According to MACE-MPA-0+D3(BJ) (machine-learned potential), LiAgO (#216) (remark: doubtful: the cell is unstable against strain in DFT) has a C11 of 136.6 GPa, a C12 of 55.57 GPa and a C44 of -82.48 GPa. According to DFT-PBEsol, cadmium monoxide (#223) has a lowest zone-center optical phonon frequency (negative if imaginary) of 46.74 1/cm, a Tr(κL)/3 at room temperature of 5.167 W/(m K) and a lattice thermal conductivity (κxx + κyy + κzz)/3 at room temperature with one isotope per element of 5.251 W/(m K).